PBE predicts that titanium monoarsenide [P6_3/mmc] (remark: doubtful: it includes the strain energy of another functional's geometry) has an E_form of -0.83 eV atom⁻¹. PET-OMat-S (machine-learned potential) gives Co10Rh5Ni [Pm] an E_form of 0.03 eV atom⁻¹. r²SCAN+rVV10 gives SrCaHf2O6 [I-42m] (remark: doubtful: it includes the strain energy of another functional's geometry) an E_form of -3.78 eV atom⁻¹. In the lab, PtO2 (phase not stated) shows a formation enthalpy of -134 kJ/mol (298 K). r2SCAN predicts that PtO2 [Fm-3m] (remark: doubtful) has an E_form of -0.12 eV atom⁻¹.